{"compound": "Cu3NbS3Se", "space_group": "No. 160", "system": "substitutional arsenic on the selenium site (As_{Se}), site fraction 1/4", "method": "DFT-LDA", "remark": "doubtful: it includes the strain energy of another functional's geometry", "substitution energy [eV]": 1.82}
{"compound": "Cs2NiBrCl5", "space_group": "No. 107", "system": "substitutional iodine on the chlorine site (I_{Cl}) (site 1 of 2), 20% I substitution", "method": "DFT-LDA", "remark": "doubtful", "reflectivity R(λ = 589 nm) [%]": 22.75, "refractive index n (λ = 589 nm)": 1.852, "optical constant k at λ = 589 nm": 1.206}
{"compound": "cubic ZnTe", "system": "substitutional tin on the tellurium site (Sn_{Te}), site fraction 1/16", "method": "mBJ", "calculated gap between the highest occupied and lowest unoccupied levels [eV]": 0.000}
{"compound": "Ca2Pt3AlGe4", "space_group": "P-4m2", "system": "neutral Pt vacancy (4-fold site), 30-atom cell, from the pure elements", "method": "r2SCAN-L", "remark": "doubtful: it includes the strain energy of another functional's geometry", "ΔEf [eV]": 1.69}
{"compound": "(100) Sc5SbSe4 surface", "space_group": "No. 71", "system": "11.0-Å-thick slab", "method": "DFT-LDA", "remark": "doubtful: it includes the strain energy of another functional's geometry", "E_surf [J/m²]": 0.66}
{"compound": "SrCo2GeP", "space_group": "No. 107", "system": "substitutional zinc on the germanium site (Zn_{Ge}), site fraction 1/5", "method": "DFT (PBEsol)", "electronic DOS in a window of about ±0.4 eV centered on the Fermi energy [states/eV per atom]": 0.604}
{"compound": "(11-20) Al5PAsSb3 surface", "space_group": "No. 160", "system": "8.4-Å-thick slab", "method": "DFT (r2SCAN)", "E_vac − E_CBM [eV]": 4.12}
{"compound": "Ba2HgSb2", "space_group": "Cmc21", "system": "(100) surface, 9.7 Å film", "method": "DFT (r2SCAN)", "ionization potential (IP) [eV]": 3.79}
{"compound": "TlCO2H", "space_group": "No. 52", "method": "hybrid DFT (HSE06)", "calculated Eg^dir [eV]": 4.679}
{"compound": "Ca2Mg3In2", "space_group": "P-1", "method": "hybrid DFT (HSE06)", "electronic DOS in a window of about ±0.4 eV centered on the Fermi energy [states/eV per atom]": 0.453}
{"compound": "(11-20) Ru2RhCoAl4 surface", "space_group": "No. 160", "system": "8.3-Å-thick slab", "method": "hybrid DFT (HSE06)", "electronic DOS in a window of about ±0.2 eV centered on the Fermi energy [states/eV per atom]": 0.294}
{"compound": "Co3Pd", "space_group": "No. 187", "method": "PBEsol+DMFT", "largest long-lived d-shell local moment in the paramagnetic state [μB]": 1.165, "largest unscreened (instantaneous) d-shell local moment [μB]": 1.740, "ratio of the quasiparticle effective mass to the band mass": 2.909}
{"compound": "HfPdCu", "space_group": "No. 129", "system": "substitutional cobalt on the palladium site (Co_{Pd}), site fraction 1/8", "method": "DFT (PBEsol)", "electronic DOS in a window of about ±0.4 eV centered on the Fermi energy [states/eV per atom]": 0.381}
{"compound": "Sr5As3H", "space_group": "No. 193", "system": "substitutional phosphorus on the arsenic site (P_{As}), site fraction 1/12", "method": "DFT (r2SCAN)", "substitution energy [eV]": 0.24}
{"compound": "Cs2RuCl5Br", "space_group": "No. 107", "system": "neutral ruthenium vacancy (V_{Ru}), 36-atom simulation cell", "method": "DFT-LDA", "electronic DOS in a window of about ±0.4 eV centered on the Fermi energy [states/eV per atom]": 0.462, "spin polarisation in the vicinity of the Fermi level [%]": -68.39, "total magnetization of the cell [μB]": 6.006, "maximum local spin moment [μB]": 1.360}
{"compound": "(101) Nb4VIr5 surface", "space_group": "No. 123", "system": "11.2-Å-thick slab", "method": "DFT (r2SCAN)", "work function Φ [eV]": 4.20}